trirutile-type Bi2MgO6, antimony incorporated on the bismuth sublattice, Sb doping level: 6.25%
functional: r²SCAN
remark: doubtful: the cell isn't fully relaxed
theoretical ε(lowest unoccupied) − ε(highest occupied): 0.163 eV

ordered In0.5Ga0.5Sb (Pmn2_1), aluminum incorporated on the indium sublattice (site 2 of 2), 1 of 8 replaced
functional: GGA-PBEsol
theoretical ε(lowest unoccupied) − ε(highest occupied): 0.000 eV

GaAlAsSb (P3m1)
functional: HSE
theoretical ε(lowest unoccupied) − ε(highest occupied): 0.454 eV

Al3PAsSb (P3m1), Si substituting for As (site 1 of 2), 1 in 8
functional: HSE
theoretical ε(lowest unoccupied) − ε(highest occupied): 0.000 eV